Calculated properties

According to DFT (PBEsol), tetragonal TiCoAl₅ in #123 has a computed band gap of 0.00 eV.